First-principles data

We ran r2SCAN on HSE06 geometries on the germanium-lanthanum pair (Ge_Al–La_Al) in α-Al2O3 (space group R-3c) (charge +2, spin 1/2, about C1 symmetry, nucleus: O with 3 Al at 1.87 to 1.94 Å, 1 O at 2.09 Å and 1 La at 2.21 Å, 2.09 Å from the atom with the most spin) and found that its ¹⁷O quadrupole coupling constant is -4.71 MHz and its spin density integrated over the atom's Voronoi cell is 0.337 electrons. We ran r2SCAN on HSE06 geometries on the tungsten-vacancy pair (W_Hf–v_Zr) in ordered Hf0.5Zr0.5O2 (space group Pc) (polar orthorhombic phase, Hf and Zr in alternate (001) planes, charge -3, spin 1/2, about C1 symmetry, nucleus: O with 1 W at 2.09 Å, 2 Zr at 2.14 to 2.38 Å and 1 Hf at 2.23 Å, 2.09 Å from the atom with the most spin) and found that its ¹⁷O quadrupole coupling constant is -1.58 MHz and its spin density integrated over the atom's Voronoi cell is 0.044 electrons.